Computed values

Calculations on Co4Al3Si (P4/mmm) with r2SCAN yield a magnetic moment of 0.20 μB/atom.
Calculations on La3AlGe2 (lanthanum aluminum germanide) (Pnma, No. 62) with r2SCAN yield a states at the Fermi level per eV per atom of its element (La 5d) of 0.80, a states at the Fermi level per eV per atom of its element (La 4f) of 0.062, a states at the Fermi level per eV per atom of its element (Al 3p) of 0.17, a states at the Fermi level per eV per atom of its element (Ge 4s) of 0.014 and a states at the Fermi level per eV per atom of its element (Ge 4p) of 0.18.
Calculations on intermetallic La3Ni (Pnma, No. 62) with r2SCAN yield a magnetisation of 0.036 T and a spin polarisation at Fermi level of 12 %.
Calculations on intermetallic Mn2Fe5Al (I4/mmm, No. 139) with r2SCAN yield a field gradient Vzz (Mn) of -4.05 ×10²¹ V/m², a field gradient's asymmetry (Mn) of 0.00, a quadrupole coupling size (Mn) of 32.3 MHz, a highest NQR line (Mn) of 9.70 MHz, a field gradient Vzz (Al) of -0.35 ×10²¹ V/m² and a field gradient's asymmetry (Al) of 0.00.
Calculations on intermetallic LaIrCuGa5 (Imm2, No. 44) with r2SCAN yield a width of hyperbolic range of 0.00 eV and a mean interband ε2 from 800 to 2500 nm of 43.
With r²SCAN+rVV10, we obtain for SnTc2F8 (tin technetium fluoride) (C2/m, No. 12) a calculated least direct gap of 2.18 eV and a calculated band gap with spin-orbit coupling of 2.16 eV.
With r²SCAN shifted to the HSE06 gap, we obtain for K4Pm3AcO8 (R-3m) a refractive index at 589 nm (across c) of 1.90 and a refractive index at 589 nm (along c) of 1.80.
Calculations on TlMnScTe3 (thallium manganese scandium telluride) (Cmcm, No. 63) with r²SCAN+rVV10 yield a band centre from the valence band top (filled shells, Sc 3d) of -2.03 eV, an electrons per atom (filled shells, Te 5s) of 1.8, a band centre from the valence band top (filled shells, Te 5s) of -10.74 eV, an electrons per atom (filled shells, Te 5p) of 4.6 and a band centre from the valence band top (filled shells, Te 5p) of -2.22 eV.